DFT results

- Hf2Fe3Al in R-3m: r2SCAN meta-GGA net spin moment 0.71 μB/atom
- alpha-Na₂PtO₃ in C2/c, No. 15: r2SCAN meta-GGA net spin moment 0.00 μB/atom
- Pr₃AsSe₂ in Immm, No. 71: r2SCAN meta-GGA (remark: 4f moments left out) net spin moment 0.00 μB/atom
- W17O47 in P2/m: r²SCAN+U (remark: the magnetic order is undecided) net spin moment 0.03 μB/atom
- cubic antiperovskite Mg₃AsN: HSE06 hybrid DFT net spin moment 0.00 μB/atom
- TlBrF in Pm, No. 6: r2SCAN meta-GGA net spin moment 0.00 μB/atom
- NaZnAsO4 in P63: r²SCANh net spin moment 0.00 μB/atom
- LaMg₆In₆ in Immm, No. 71: r2SCAN meta-GGA net spin moment 0.00 μB/atom
- Sc5Co2In4 in Pbam: r2SCAN meta-GGA net spin moment 0.00 μB/atom
- AgCd₂AlS₄ in Pmn2₁, No. 31: HSE06 hybrid DFT net spin moment 0.00 μB/atom
- In₂MoO₆ in P321, No. 150: r²SCANh net spin moment 0.00 μB/atom
- CdZnTe2 in I-42d: HSE06+D3 net spin moment 0.00 μB/atom
- Ni₄SnAs₃ in Imm2, No. 44: r²SCAN+rVV10 net spin moment 0.00 μB/atom
- Rb3Au4 in Cmcm: DFT (PBEsol) net spin moment 0.00 μB/atom
- Sr₂PtIn₃ in Cm, No. 8: r2SCAN meta-GGA net spin moment 0.00 μB/atom
- CaHo2ZrN4 in Fmm2: r2SCAN meta-GGA (remark: 4f moments left out) net spin moment 0.00 μB/atom
- MgSn2Bi2 in Cmc21: r²SCAN+rVV10 net spin moment 0.00 μB/atom
- LaAgCdAs₂ in P3m1, No. 156: r²SCAN+rVV10 net spin moment 0.00 μB/atom
- AgAlSeS in I2₁2₁2₁, No. 24: HSE06 hybrid DFT net spin moment 0.00 μB/atom
- GaAsO₄ in C222₁, No. 20: r2SCAN meta-GGA net spin moment 0.00 μB/atom
- La2Pd21P6 in Fm-3m: r2SCAN meta-GGA net spin moment 0.00 μB/atom
- Na₆MgBr₈ in Fm-3m, No. 225: r2SCAN meta-GGA net spin moment 0.00 μB/atom
- Sr₄Nb₅O₁₅ in C2/m, No. 12: r²SCAN+rVV10 net spin moment 0.00 μB/atom
- Cs₃Sn₂I₇ in I4/mmm, No. 139: r²SCAN+rVV10 net spin moment 0.00 μB/atom